Computed values

PBEsol on r2SCAN+rVV10 geometries predicts that an unsupported (011) nanosheet comprising 12 cationic layers of orthorhombic Pca21-Hf0.5Zr0.5O2 (polar c axis, layer-by-layer Hf/Zr ordering, no adsorbates) (remark: not checked against measurements) has a total energy of the corresponding bulk phase relative to the bulk m-phase (P21/c) of 55.2 meV per cation. PBEsol on r2SCAN+rVV10 geometries predicts that a free-standing rhombohedral (R3) HfO2(111) slab with 5 cation layers (indexed on a 5.1 × 5.1 × 5.1 Å cell, with 2 × (O replaced by NH) on each face per 44 Å² cell, faces named by its polarization as cut) (remark: not checked against measurements) has a total energy of the corresponding bulk phase relative to the bulk m-phase (P21/c) of 192.5 meV per cation.